Simulation summary

Compound; Space group; System; Theory; N(E) within ~0.4 eV of EF [states/eV per atom]
FeTa3; Pm-3n; Ti at the Ta position (Ti_Ta), site fraction 1/24; r2SCAN meta-GGA; 0.722